Computed values

Formula; Symmetry; Case; Method; Result
tetragonal TiMnFe2Ir2Al2; #115; -; LDA; "density of states within about 0.4 eV of the Fermi level 0.526 states/eV per atom; spin polarisation near the Fermi level 69.61 %; largest spin moment on one atom 2.607 μB"
orthorhombic Zr3TiTa2Ge4; #38; -; r²SCAN; mean distance from Zr to its 6 nearest neighbours 2.790 Å
monoclinic LiCu2TaSeS3; #8; -; WC; mean electron mass 1.06 m_e
thortveitite-type Sc2Ge2O7; -; (110) facet, 10.3 Å slab; r²SCAN+D3(BJ)-ATM; electron affinity 2.8 eV
monoclinic SrMg5Se2S4; #5; -; r²SCAN; computed band gap 3.3 eV
tetragonal ZrNiGe; #129; -; GGA-PBEsol; "density of states within about 0.2 eV of the Fermi level 0.519 states/eV per atom; shear modulus (Hill average) 84.31 GPa; Young's modulus (Hill average) 215.0 GPa; elastic constant C11 248.1 GPa; elastic constant C12 97.86 GPa; elastic constant C13 114.4 GPa"
orthorhombic Sc2Se2Te; #71; substitutional bismuth impurity at the tellurium site, 1/9 substitution; r²SCAN; substitution energy 2.1 eV
monoclinic CdZnSeTe; #9; (010) facet, 4.3 Å slab; r²SCAN; computed band gap 2.6 eV